First-principles data

With HSE06, we obtain for F at an interstitial site in Al2SbAs in P-4m2 (ordered alloy) (remark: a lower state may be missing; this method missed its lab check) a highest stable charge of 1 e and a lowest stable charge of -1 e. With r2SCAN, we obtain for an O atom (bonded to 1 In and 2 Zn; 3.04 Å from the defect) at interstitial H (charge +1; as a hydroxyl; nearest metals In at 2.6 Å, In at 2.6 Å, In at 2.6 Å, Ga at 2.7 Å and In at 2.8 Å) in amorphous InGaZnO_x (In/Ga/Zn molar ratio 3/1/1) (remark: not checked against measurements; a learned potential made the glass; includes a lasting rearrangement of the glass; without the cell's charged background, about 0.2 eV higher per unit of positive charge; with the core hole its sign may differ) an initial-state O 1s binding-energy shift (relative to its element's mean in the defect-free film) of -0.63 eV and an initial-state O 1s binding-energy shift (relative to the same atom without the defect) of -0.02 eV.